Calculated properties

Q: What does DFT-LDA give for the (11-20) surface plane of Cd3MgSeTe3 (P3m1, trigonal) (film thickness 11.3 Å)?
A: The ionization potential (IP) is 5.59 eV.

Q: What does WC give for the (100) surface plane of PbS2Sn (Pmmn, orthorhombic) (film thickness 8.2 Å)?
A: The ionization potential (IP) is 4.51 eV.

Task: estimate the r2SCAN+rVV10 result for a two-dimensional structure of Ge3I2S2 (C2/m, monoclinic) (number of layers: 1).
Answer: ionization potential (IP) 5.40 eV

Q: What does r2SCAN+D3(BJ)-ATM give for the (100) surface plane of AlAs2B (P-4m2, tetragonal) (film thickness 16.4 Å)?
A: The ionization potential (IP) is 4.83 eV.

Q: What does r2SCAN+SOC give for the (100) surface of Ag2SbS3 (Imm2) (9.2 Å film)?
A: The ionization potential (IP) is 5.73 eV.

Q: What does HSE06 hybrid DFT give for the (010) surface plane of M-DyNbO4 (film thickness 10.9 Å)?
A: The ionization potential (IP) is 8.17 eV.

Q: What does r2SCAN+rVV10 give for the (001) surface plane of Se4Sn3 (C2/m, monoclinic) (film thickness 6.2 Å)?
A: The ionization potential (IP) is 5.07 eV.

Task: estimate the LAK result for the (110) surface of KF (Pm-3m) (13.5 Å film).
Answer: ionization potential (IP) 5.86 eV
In the lab, KF (Fm-3m) shows an ionisation energy of 10.44 eV (photoelectric threshold).

Q: What does DFT-LDA give for the (100) surface plane of Se2Te3Zn5 (Imm2, orthorhombic) (film thickness 4.2 Å)?
A: The ionization potential (IP) is 5.77 eV.

Q: What does r2SCAN+D3(BJ)-ATM give for the (11-20) surface plane of Al3As5BIn (R3m, rhombohedral) (film thickness 3.9 Å)?
A: The ionization potential (IP) is 5.54 eV.

Q: What does r2SCAN meta-GGA give for the (11-20) surface plane of AsLa2Sb (P63/mmc, hexagonal) (film thickness 11.0 Å)?
A: The ionization potential (IP) is 3.50 eV.

Q: What does DFT-LDA give for the (100) surface plane of F3HMgRb2 (Immm, orthorhombic) (film thickness 6.1 Å)?
A: The ionization potential (IP) is 4.81 eV.

Task: estimate the r2SCAN+D3(BJ) result for a two-dimensional structure of Mo3Nb2S7Se3 (remark: doubtful).
Answer: ionization potential (IP) 6.09 eV

Task: estimate the GGA-PBEsol result for the (010) surface plane of BaMgO2 (Pnma, orthorhombic) (film thickness 5.2 Å).
Answer: ionization potential (IP) 3.77 eV

Task: estimate the DFT-LDA result for the (11-20) surface plane of CdSe2Te3Zn4 (R3m, rhombohedral) (film thickness 6.3 Å).
Answer: ionization potential (IP) 5.56 eV

Q: What does r2SCAN meta-GGA give for the (010) surface plane of CuInSTe (Cc, monoclinic) (film thickness 12.4 Å)?
A: The ionization potential (IP) is 5.01 eV.

Q: What does r2SCAN meta-GGA give for the (11-20) surface plane of HLaO (R-3m, rhombohedral) (film thickness 8.0 Å)?
A: The ionization potential (IP) is 4.27 eV.

Task: estimate the HSE06 hybrid DFT result for the (11-20) surface plane of AsBiK6 (P-6m2, hexagonal) (film thickness 14.9 Å).
Answer: ionization potential (IP) 2.75 eV

Task: estimate the HSE06 hybrid DFT result for the (001) surface plane of CdPb2Te3 (Immm, orthorhombic) (film thickness 13.2 Å).
Answer: ionization potential (IP) 4.77 eV

Task: estimate the HSE06 hybrid DFT result for the (010) surface of RuPSe (P21/c) (11.8 Å film).
Answer: ionization potential (IP) 5.01 eV

Task: estimate the r2SCAN+D3(BJ) result for the (11-20) surface plane of AuGaS2 (R-3m, rhombohedral) (film thickness 5.4 Å) (remark: doubtful: the cell's symmetry or starting geometry may have kept it from a lower structure).
Answer: ionization potential (IP) 6.06 eV

Task: estimate the r2SCAN+D4 result for the (100) surface of BiF3 (Pnma) (6.5 Å film).
Answer: ionization potential (IP) 7.97 eV

Task: estimate the vdW-DF2 result for the (100) surface plane of Cd5SSe4 (I-4, tetragonal) (film thickness 4.8 Å).
Answer: ionization potential (IP) 6.12 eV

Q: What does r2SCAN+D4 give for the (100) surface plane of SSe2Te2Zn5 (I-4m2, tetragonal) (film thickness 6.1 Å)?
A: The ionization potential (IP) is 5.36 eV.